pyridine adsorbed on bare Rh(111), coverage 1.01 per nm², intact; vdW-DF2; shortest bond from adsorbate N to surface Rh 2.21 Å